Simulation summary

Q: What does r2SCAN+rVV10 with HSE06 band edges give for the 2D heterostructure WTe2/PdSe2 (remark: this method failed a lab check: barrier for holes)?
A: The hole barrier from the lower sheet into the upper is -1.14 eV.

Task: estimate the r2SCAN+rVV10 result for V-terminated V2AlC(0001) (211 MAX type) covered by V(110).
Answer: work of separation 5.72 J/m², work of adhesion (at most twice the metal's surface energy) 5.72 J/m², contact angle 17.2 degrees and spacing 2.18 Å

Task: estimate the r2SCAN+rVV10 result for Zn2MgS3 (Cmc2_1, #36).
Answer: volume 20 Å³ per atom

Task: estimate the r²SCAN result for a Zr5Ge3/Ge(100) stack.
Answer: interface energy 0.550 J/m²

Q: What does r2SCAN with HSE06 band edges give for a PtSi/AlAs(110) stack (remark: this method failed a lab check: a barrier's change between two contacts on one III–V crystal; this method failed a lab check: a barrier's change between two nitrides or other such compounds on Si or Ge)?
A: The electron barrier is 1.04 eV and the hole barrier is 0.957 eV.

Q: What does r2SCAN+rVV10 give for Im-3m Ta(110) on F-43m BeTe(110)?
A: The shortest distance across is 2.52 Å and the interface dipole is 0.658 eV.

Q: What does r2SCAN+rVV10 give for I4/mmm Mn2Au(103) on Pa-3 MgSe2(100), fit 2 (remark: this method failed a lab check: work of separation)?
A: The work of separation is 1.76 J/m².

Q: What does r2SCAN+rVV10 give for HfMo2(110) grown on YScO3(100) (remark: this method failed a lab check: work of separation)?
A: The work of separation is 2.51 J/m².

Task: estimate the r2SCAN+rVV10 with HSE06 band edges result for Au(001) on BaF2(110) (fluorite structure).
Answer: electron barrier 4.92 eV

Q: What does r2SCAN+rVV10 with HSE06 band edges give for hexagonal BN(0001)/Cs2PtCl6(111)?
A: The valence offset (film less substrate) is 1.28 eV and the conduction offset (film less substrate) is 3.64 eV.

Q: What does r²SCAN give for ordered CdTe0.25S0.75 (I-42m, #121)?
A: The magnetic moment is 0.0 μB per atom.

Q: What does r2SCAN+rVV10 with HSE06 band edges give for the 2D heterostructure SnO/InSe?
A: The electron barrier from the lower sheet into the upper is 1.87 eV.

Q: What does r2SCAN+rVV10 with HSE06 band edges give for F-43m BeS(110) on Pnma Ca3AsN(100)?
A: The valence offset (film less substrate) is -3.63 eV and the conduction offset (film less substrate) is -1.18 eV.

Task: estimate the r2SCAN+rVV10 result for NbBO4(110) grown on ScNbO4(010).
Answer: work of separation 1.11 J/m², shortest distance across 2.00 Å and interface dipole 1.39 eV

Q: What does r2SCAN+rVV10 give for TmAu(110) grown on tetragonal PbTiO3(210), lattice match 3?
A: The shortest distance across is 2.05 Å and the interface dipole is -0.0334 eV.

Task: estimate the r²SCAN result for luzonite Ga0.75Al0.25As (P-43m, #215).
Answer: shear modulus 47 GPa and Young's modulus 116 GPa

Task: estimate the HSE06 with r2SCAN's spin-orbit shift result for the 2D heterostructure CaFI/GeSe.
Answer: calculated lower sheet's gap 1.82 eV and calculated upper sheet's gap 5.25 eV

Q: What does r2SCAN+rVV10 give for ScNbO4(110) grown on AlSb(110)?
A: The work of separation is 0.734 J/m², the shortest distance across is 1.76 Å and the interface dipole is -0.614 eV.

Task: estimate the HSE06 with spin–orbit coupling result for the In0.0625Ga0.9375Sb/In0.25Ga0.75Sb interface, coherently strained to (001)-oriented GaSb.
Answer: electron barrier from the first layer into the second -0.0422 eV, hole barrier from the first layer into the second -0.0575 eV, calculated first layer's gap 0.499 eV and calculated second layer's gap 0.400 eV

Task: estimate the r2SCAN+rVV10 with HSE06 band edges result for P-6m2 GaSe(0001) on P-3m1 La2O3(0001).
Answer: valence offset (film less substrate) 0.697 eV and conduction offset (film less substrate) -2.80 eV

Task: estimate the r2SCAN+rVV10 result for P4/nmm BaHBr(101) on P63/mmc MoSe2(0001).
Answer: work of separation 0.211 J/m², shortest distance across 3.32 Å and interface dipole 0.161 eV

Task: estimate the r²SCAN result for body-centered tetragonal indium metal.
Answer: density 7.25 g/cm³, energy above competing phases 1 meV/atom, cohesive energy 2.40 eV/atom and states at Fermi level 0.41 per eV per atom
In the lab, it shows a density of 7.31 g/cm³ (face-centred tetragonal, 293 K) and a cohesive energy of 2.52 eV per atom (0 K).

Q: What does r2SCAN+rVV10 with HSE06 band edges give for TbAs(100) on InGaZnO4(11-20) (remark: this method failed a lab check: a barrier's change between two metals on one substrate; 4f levels left out)?
A: The electron barrier is -0.0100 eV and the hole barrier is 3.00 eV.

Task: estimate the an optimally tuned hybrid result for lithium fluorosulfate (LiSO3F) (C2/m, #12).
Answer: calculated band gap 11.3 eV